Q: What does HSE06 (our DFT code, on a learned potential's structure, coarse mesh) give for a Σ3(112) grain boundary in Rh with S at interstitial site 1 and Cl at interstitial site 3?
A: The grain boundary segregation energy per defect is -1.11 eV and the grain boundary energy (GBE) is -0.95 J/m^2.

Q: What does r²SCAN (VASP) give for O* on the Pd(111)-supported Re monolayer?
A: The Ead of O at 1/4 ML coverage is -3.64 eV and the differential adsorption energy of oxygen on going from 1/4 to 1/2 monolayer is -3.49 eV.

Q: What does r²SCAN (our DFT code, on a learned potential's structure, mesh ang: 32) give for a Σ27(115) grain boundary in Ir (structure 2) with H substituted at the tight site?
A: The grain boundary segregation energy per defect is -0.62 eV and the grain boundary energy (GBE) is 1.35 J/m^2.

Task: estimate the r²SCAN (CP2K, relaxed) result for Si hopping along Si⁰-Si³⁺-O at a Si(111)/SiO2 interface, model B (entry 28: Si-Si 2.36 Å, Si-O-Si 135°) at -2.0% strain.
Answer: formation energy referenced to the atom in crystalline Si 2.92 eV

Q: What does LDA (CP2K, on a learned potential's structure, grid ry: 600, mesh ang: 28, transmission mesh ang: 130) give for a Σ17(530) grain boundary in Cu?
A: The specific resistance is 0.134 fΩ m².

Q: What does HSE give for As hopping along Si²⁺-O-Si⁴⁺ at a Si(001)/SiO2 interface, model B (across 29: Si-O-Si 160°) with charge +1?
A: The reaction energy ΔE for the diffusion step is 0.150 eV.

Task: estimate the LDA (VASP, on a learned potential's structure, mesh ang: 32) result for the Rh Σ5(210) grain boundary with S at interstitial site 1.
Answer: grain boundary segregation energy per defect -2.04 eV

Q: What does HSE06 with spin–orbit coupling give for P for Si in plane 3 (site 4, with 4 Si as neighbours) at a contact of amorphous Ti0.50Si0.50 on Si, sample 15?
A: The segregation energy ΔE_seg vs. bulk is -0.57 eV and the n-SBH change is -0.560 eV.

Task: estimate the r²SCAN result for P_Ge on the film side of the a-Ti₀.₅₀(Si,Ge)0.50/Si₀.₅Ge₀.₅ contact (sample 4, site 6, neighbors: 7 Ti + 1 Ge + 1 Si).
Answer: excess volume introduced by the dopant 0.234 Å3, energy remaining after the dopant is removed 0.00086 eV and abs(ΔV) remaining after removal of the dopant 0.19 Å3

Q: What does the mean of r²SCAN and BEEF-vdW give for atomic oxygen on the Ru monolayer supported on Pt(111) at a strain of -3%?
A: The Ead of O at 1/4 ML coverage is -2.88 eV and the ΔE for exchanging the top two layers in the presence of oxygen is 0.50 eV/atom.

Q: What does BEEF-vdW (VASP) give for oxygen adsorbed on W(110) after dosing 3 L O₂ at 300 K?
A: The differential O adsorption energy at the final coverage is -3.60 eV and the mean Ead of atomic oxygen is -3.88 eV.

Q: What does r²SCAN (VASP, free layers: 2, k points: 12, layers: 4) give for chemisorbed oxygen on Ru(0001) with -2% lattice strain?
A: The Ead of O at 1/4 ML coverage is -2.89 eV and the Φ(1/4 ML) − Φ(clean) is 0.18 eV.